Calculated properties

ferric oxide (Fe2O3) (R-3c); DFT-PBEsol; unit cell dimension a 4.712 angstrom; unit-cell edge length c 13.21 angstrom; D_calc 6.265 g/cm^3; average nearest-neighbor distance ⟨dNN⟩ 1.871 angstrom; shortest Fe nearest-neighbour distance 1.871 angstrom; maximum first-shell Fe–neighbour separation r_max 1.944 angstrom [measured: Fe2O3 (hematite, R-3c): density = 5.25 g/cm³]
Cs1 F6 Ti1 Tl1 (P3m1), ε_[11-20] = -3%, uniaxial; DFT-PBEsol; unit cell dimension a 6.032 angstrom; unit-cell edge length c 5.181 angstrom; D_calc 5.192 g/cm^3; average nearest-neighbor distance ⟨dNN⟩ 2.108 angstrom; shortest Tl nearest-neighbour distance 2.819 angstrom; maximum first-shell Tl–neighbour separation r_max 3.102 angstrom